Calculated properties

amorphous indium-gallium oxide (1:1 In:Ga), 36 Ga atoms, defect-free, quenched sample 7
functional: r2SCAN
remark: not checked against measurements; a learned potential made the glass
average initial-state Ga 1s binding energy shift of the 25 atoms coordinated by 4 O, relative to the average over all Ga atoms: 0.03 eV
average initial-state Ga 1s binding energy shift of the 11 atoms coordinated by 5 O, relative to the average over all Ga atoms: -0.08 eV

amorphous InGaZnO_x (In/Ga/Zn molar ratio 1/1/4), 12 Ga atoms, defect-free, quenched sample 5
functional: r2SCAN
remark: not checked against measurements; a learned potential made the glass
average initial-state Ga 1s binding energy shift of the 12 atoms coordinated by 4 O, relative to the average over all Ga atoms: 0.00 eV